formula  symmetry  case  theory  remark  result
MoWS4  -  two-dimensional crystal, uniaxial strain of -0.75% parallel to the shortest primitive vector  GGA-PBE  -  hole effective mass (harmonic mean over directions) 0.496 m0; E_strained − E_unstrained 0.752 meV/atom; uniaxial membrane stress (negative in compression) -1.009 N/m
AuCuBr2  P-4m2  -  PBE+D4  doubtful: the gap is so narrow that the bands may be inverted  hole effective mass (harmonic mean over directions) 0.410 m0
SnZn2GeO6  R3, no. 146  biaxially strained by +1.5% in the (10-10) plane, cell otherwise fixed  GGA-PBEsol  -  hole effective mass (harmonic mean over directions) 2.592 m0; E_strained − E_unstrained 5.972 meV/atom; average in-plane stress (tensile positive) 6.295 GPa
HgZn5Te6  Cm  -3% biaxial strain in the (100) plane  DFT-LDA  -  hole effective mass (harmonic mean over directions) 0.159 m0
In2ClI  Amm2, no. 38  +3.6% isotropic strain within the (001) plane  rVV10  doubtful  hole effective mass (harmonic mean over directions) 0.384 m0
GeSi3O8  P-4, no. 81  [100] axis strained uniaxially by +2%  GGA-PBEsol  doubtful  hole effective mass (harmonic mean over directions) 4.610 m0
AlScLa2O6  R-3, no. 148  -1.6% isotropic strain within the (0001) plane  GGA-PBEsol  doubtful  hole effective mass (harmonic mean over directions) 1.688 m0
AlBiLa2O6  R-3, no. 148  -  GGA-PBE  -  hole effective mass (harmonic mean over directions) 2.034 m0
CaKCl3  Pm-3m, no. 221  -  LAK  doubtful  hole effective mass (harmonic mean over directions) 1.786 m0
K5LiS3  P-62m  -  r²SCAN  doubtful  hole effective mass (harmonic mean over directions) 6.382 m0
monoclinic ZrO2  P2_1/c, no. 14  -  GGA-PBE  doubtful  hole effective mass (harmonic mean over directions) 2.574 m0
HfSiO4  Fmmm, no. 69  uniaxial [010] strain of -2.4%, laterally clamped  optB88-vdW  -  hole effective mass (harmonic mean over directions) 1.820 m0